DFT results

GaAsSiTe in P3m1 by rev-vdW-DF2 => volume 26.3 Å³ per atom
PtAsS in Pmn2₁ by r2SCAN => volume 18.5 Å³ per atom